## Sc6Ga2O [Fm-3m, cubic], neutral vacancy on the Sc sublattice, 36-atom cell
DFT-HSE06 results
mean density of states in a window of roughly ±0.4 eV centred on E_F: 0.772 states/eV per atom

## Co5Ag3 [P3m1, trigonal], Zn incorporated on the Co sublattice (site 5 of 5), 20% Zn
rMS-RPBEl results
mean density of states in a window of roughly ±0.4 eV centred on E_F: 0.726 states/eV per atom
spin polarization near E_F: -59.57 %
net magnetic moment of the simulation cell (spin only): 7.277 μ_B
highest spin magnetic moment among all atomic sites: 1.908 μ_B